Computed values

| Compound | Space group | System | Method | Remark | Result |
|---|---|---|---|---|---|
| bare α-quartz SiO2(0001), closed by siloxane bridges | - | band of the umbrella of CH3 bonded to Si (3 modes per cell) at the reacting site after the step SiMe3(NMe2) → SiMe3* + NMe2*, 1.4 nm² supercell | r2SCAN+rVV10 | not checked against measurements; the product may have lower forms | infrared intensity (per cell, field normal to the surface) 17 km/mol |
| aqueous cleavage of the Si-O bond of Si(CH2CH2CF3)(CH3)2-OSiH3 (a cluster model of a silylated oxide or low-k film) by water (helped by H3PO4) | - | adduct-free direct pathway, 1 M etchant, 3 added explicit waters | ωB97M-V/C-PCM//B3LYP-D4 | this method missed its lab check | Gibbs energy barrier at 25 °C (largest rise from the reactants or any minimum reached first) 114.8 kJ/mol; log10 of the Eyring rate per bond in s⁻¹ (25 °C, 1 mol/L of etchant) -7.3 |
| BN | F-43m | Si on B's site next to a vacancy of N, charge 0, spin 1, about C3v symmetry | PBEsol on HSE06 geometries | such values missed their lab check; not corrected for spin contamination | zero-field splitting D (spin-spin part only) 2733 MHz; size of the zero-field splitting E (spin-spin part only) 0.00 MHz |
| MoH2(EtCp)2 adsorbed on Mo(110) precovered with 9.1 NH per nm² | - | 1.75 nm² cell | r2SCAN+rVV10//rev-vdW-DF2 | the same calculation in rev-vdW-DF2 missed its lab check on clean surfaces; the layer rearranges into a higher form than its reference, and a lower one may exist; an adsorbate's ring lies on the surface, and has nearly left its metal; it may split as it lands; the layer has a lower arrangement that the search missed | change in adsorption energy from the clean surface (positive if weaker) 2.40 eV |
| β-Si3N4(10-10) with NH2 and NH coverages of 4.5 and 4.5 nm⁻² | - | etch step (*N)2Si(OH)2 + H2O(g) → (*N)Si(OH)3 + *NH (H2O breaking the Si-N back bond; once the site has reacted with 1 H2O), 1.32 nm² supercell | r2SCAN+rVV10 | charges from the smooth valence density | Bader charge of the reacting N atom at the transition state -2.15 e; Bader charge of the reacting Si atom at the transition state 3.12 e; Bader charge of the reacting O atom at the transition state -1.36 e; Bader charge of the reacting H atom at the transition state 0.53 e |
| clean RuAl(110) | - | ordered monolayer of the thiol C6HF5S (R-SH → RS* + ½ H2, R = pentafluorophenyl), 1-molecule cell, 2.66 molecules/nm² | optB88-vdW on rev-vdW-DF2 geometries | this kind of calculation missed its lab check; r2SCAN+rVV10's magnetism here may be an artefact; such changes were mostly too negative; noisy by about 0.05 eV; a packing with broken molecules is lower, so the layer may not last | change in work function on coating 0.26 eV |
| Ge4Se3S | P-1 | interstitial Ru, an ordered alloy, in the growth that favours it most, with chemical potentials relative to the elements of -1.02 eV for Ru | r2SCAN+rVV10 with HSE06 band edges | a lower state may be missing; not checked against measurements | formation energy with Fermi level at valence band top (charge +3) 1.68 eV; formation energy with Fermi level at valence band top (charge +2) 1.15 eV; formation energy with Fermi level at valence band top (charge +1) 1.60 eV; formation energy with Fermi level at valence band top (charge 0) 2.15 eV; formation energy with Fermi level at valence band top (charge -1) 2.88 eV; formation energy with Fermi level at valence band top (charge -2) 3.71 eV |
| reaction AlH3(N(CH3)3)* → AlH2(N(CH3)3)* + H* on Al/Rh-terminated RhAl(110) precovered with 11.9 F per nm² | - | 1.01 nm² surface supercell | RPBE//rev-vdW-DF2 | the surface itself rearranges; the layer rearranges into a lower form than its reference; an adsorbed state may be short-lived; it may split as it lands; the layer has a lower arrangement that the search missed; the saddle has no imaginary mode on a rigid slab; counts from the reactant's rearranged layer; may include a further rebuilding of the surface; the saddle is mainly another motion than the bond's breaking | activation barrier from the adsorbed reactant 0.23 eV |
| Ga2O3 in the amorphous state | - | Ga atom (bonded to 4 O; 3.60 Å from the defect) at interstitial H (charge +1; as a hydroxyl; nearest metals Ga at 2.4 Å, Ga at 2.5 Å, Ga at 2.5 Å, Ga at 2.6 Å and Ga at 3.0 Å) | LAK on r2SCAN geometries | such values missed their lab check; a learned potential made the glass | quadrupole coupling C_Q of ⁷¹Ga -7.8 MHz |
| amorphous mixed oxide of indium, gallium and zinc in the atomic proportions 3:1:1 | - | Zn atom (neighbours O at 1.97, 2.00 and 2.01 Å; H at 1.67 Å; nearest metal Zn at 3.29 Å; 1.67 Å from the defect) at an O vacancy holding two H (charge 0; as two H on metals; the missing O was bonded to 3 In and 1 Zn; nearest metals In at 2.1 Å, In at 2.1 Å, Zn at 2.3 Å, In at 2.5 Å and Zn at 2.9 Å) | r2SCAN | not checked against measurements; a learned potential made the glass; with the core hole its sign may differ | initial-state Zn 1s binding-energy shift (relative to its element's mean in the defect-free film) 0.25 eV; initial-state Zn 1s binding-energy shift (relative to the same atom without the defect) 0.27 eV |
| gas-phase dissociative ionization e⁻ + Pd(OH)(hfac) → Pd(OH)⁺ + hfac + 2 e⁻ | - | hfac: hexafluoroacetylacetonato | B2GP-PLYP-D3(BJ)//ωB97X-D3(BJ) | not checked against measurements | thermochemical threshold energy at 0 K 12.37 eV |
| CNH adsorbed on Al/Cu-terminated θ-CuAl2(101) | - | - | optB88-vdW//rev-vdW-DF2 | the same calculation in rev-vdW-DF2 missed its lab check | formation energy (against CH4(g), NH3(g) and H2(g)) 2.05 eV |
| O_i near the SiO2/4H-SiC interface on the polar c-plane faces | - | 0.4 Å into the amorphous SiO2 from interface 2, the C face, (000-1), of 4H-SiC against SiO2, bonded to 1 C + 1 Si at charge +1, bonded to 3 Si at charge -2 | r2SCAN | one site in one model; the same calculation in HSE06 missed its lab check | effective correlation energy U (charge 0) 4.45 eV; effective correlation energy U (charge -1) -0.74 eV |
| HfS2 (P-3m1) with As on 2.08% of the S sites (6.2×10²⁰ cm⁻³) | - | bulk layered crystal, periodic array of neutral dopants, at the undoped r2SCAN+rVV10 lattice, no spin-orbit coupling | LAK on r2SCAN+rVV10 geometries | not checked against measurements; the valence band edge is ill-defined | theoretical mean energy of the second-lowest minority-spin impurity band in the gap (above the valence band edge) 0.93 eV; theoretical bottom of the second-lowest minority-spin impurity band in the gap (above the valence band edge) 0.87 eV; theoretical top of the second-lowest minority-spin impurity band in the gap (above the valence band edge) 0.97 eV; filling of the second-lowest minority-spin impurity band in the gap 0.0 %; share on As of the second-lowest minority-spin impurity band in the gap 34 %; share on As's neighbors of the second-lowest minority-spin impurity band in the gap 26 % |
| amorphous mixed oxide of indium, gallium and zinc in the atomic proportions 4:1:1 | - | Ga atom (bonded to 4 O; 3.06 Å from the defect) at interstitial H (charge -1; as a hydroxyl; nearest metals In at 2.6 Å, In at 2.6 Å, In at 2.7 Å, Ga at 3.1 Å and In at 3.1 Å) | r2SCAN | such values missed their lab check; a learned potential made the glass; metals trap two of the electrons, and in HSE06 such forms are almost never as stable as charge +1; includes a lasting rearrangement of the glass | quadrupole coupling C_Q of ⁷¹Ga 11.4 MHz; field-gradient asymmetry η 0.40 |
| amorphous gallium zinc oxide with an atomic Ga:Zn ratio of 5:1 | - | Ga atom (bonded to 4 O; 3.46 Å from the defect) at an O vacancy holding one H (charge +1; as H on metal; the missing O was bonded to 3 Ga; nearest metals Ga at 1.7 Å, Ga at 1.8 Å, Ga at 2.6 Å, Ga at 3.3 Å and Ga at 3.4 Å) | r2SCAN | such values missed their lab check; a learned potential made the glass; includes a lasting rearrangement of the glass | quadrupole coupling C_Q of ⁷¹Ga -13.3 MHz; field-gradient asymmetry η 0.45 |